Simulation summary

HoCuIn in P-62m was studied in DFT (r2SCAN), where its relative change in cell parameter a (%) for a relative volume change of 1% equals 0.30 and its linear strain along c (%) per 1% increase in volume equals 0.39.

Within DFT (r2SCAN), trigonal CaBe2As2 in P-3m1, no. 164 is found to have a vibrational Helmholtz energy A_vib at 50 K of 49 meV atom⁻¹, a vibrational Helmholtz energy A_vib at 100 K of 47 meV atom⁻¹, a vibrational Helmholtz energy A_vib at 200 K of 35 meV atom⁻¹, a vibrational Helmholtz energy A_vib at 298 K of 15 meV atom⁻¹, a vibrational Helmholtz energy A_vib at 600 K of -89 meV atom⁻¹ and a vibrational Helmholtz energy A_vib at 1000 K of -283 meV atom⁻¹.

LaHfF7 in P21 was studied in hybrid DFT (HSE06), where its optical permittivity ε_opt equals 2.10, its refractive index equals 1.45, its linear birefringence equals 0.008, its below-gap reflectance equals 0.034 and its α_el equals 9.99 Å³ per formula unit.

PtVO4 in I41md was studied in r2SCAN and HSE06, where its C11 equals 498 GPa, its C12 equals 46.1 GPa, its C13 equals 201 GPa, its C33 equals 512 GPa, its C44 equals 119 GPa and its C66 equals 34.5 GPa.

monoclinic Sr2GaSiP in P2_1/m, no. 11 (for T = 600 K) was studied in r2SCAN+rVV10, where its lattice thermal conductivity along the a axis equals 1.0 W m-1 K-1, its b-direction phonon thermal conductivity k_ph equals 2.5 W m-1 K-1 and its κ_L along c equals 0.95 W m-1 K-1.

orthorhombic Ca2PtO4 in Pbam, no. 55 (for T = 600 K) was studied in DFT (r2SCAN), where its κ_L along a in a single 100 nm grain equals 3.4 W m-1 K-1, its intragrain lattice thermal conductivity along b for a grain size of 100 nm equals 3.1 W m-1 K-1 and its intragranular κ_lat along the c axis (grain size 100 nm) equals 10 W m-1 K-1.

Within DFT (r2SCAN), rhombohedral Ba2AgO2F in R-3m, no. 166 is found to have a vibrational Helmholtz energy A_vib at 50 K of 35 meV atom⁻¹, a vibrational Helmholtz energy A_vib at 100 K of 29 meV atom⁻¹, a vibrational Helmholtz energy A_vib at 200 K of 7 meV atom⁻¹, a vibrational Helmholtz energy A_vib at 298 K of -25 meV atom⁻¹, a vibrational Helmholtz energy A_vib at 600 K of -166 meV atom⁻¹ and a vibrational Helmholtz energy A_vib at 1000 K of -411 meV atom⁻¹.

monoclinic ScAs3S6 in P2_1/m, no. 11 was studied in r2SCAN+rVV10 and r2SCAN, where its vibrational frequency with the highest IR intensity equals 242 cm⁻¹, its IR intensity of the most intense mode equals 1222 km/mol, its total intensity of the IR-active modes equals 6262 km/mol and its highest polar longitudinal optical phonon frequency equals 393 cm⁻¹.

Within DFT (r2SCAN), monoclinic La2InGaO6 in P2_1/c, no. 14 (for T = 300 K) is found to have a lattice thermal conductivity of 4.3 W m-1 K-1, a phonon thermal conductivity of the isotopically pure crystal of 4.3 W m-1 K-1, a κ_L at 100 nm grain size of 3.0 W m-1 K-1, a lattice thermal diffusivity of 1.6 mm²/s, a heat capacity at constant volume (C_v) of 2.63 MJ/(m³ K) and a heat-capacity-weighted anharmonic phonon linewidth as a percentage of frequency of 3.1.

hexagonal Sr3(BO3)P in P6_3/mmc, no. 194 was studied in DFT (r2SCAN), where its optical permittivity ε_opt equals 4.39, its ionic part of the relative permittivity equals 7.48, its refractive index equals 2.09, its linear birefringence equals 0.085, its below-gap reflectance equals 0.125 and its α_el equals 19.3 Å³ per formula unit.

Within DFT (r2SCAN), monoclinic RbBe2F5 in C2, no. 5 is found to have a static dielectric constant κ of 5.

Within DFT (r2SCAN), hexagonal La2O3 in P-3m1, no. 164 is found to have a phonon frequency ω of the mode with the highest Raman intensity of 391 cm⁻¹, an area percentage of the strongest Raman peak of 55, a Raman efficiency of the strongest peak of 280 ×10⁻⁹ per cm per sr, a spectrally integrated Raman efficiency (all bands) of 510 ×10⁻⁹ per cm per sr and an orientationally averaged clamped-ion permittivity of 4.45. As measured, it has an electronic permittivity of 4 (from refractive index squared).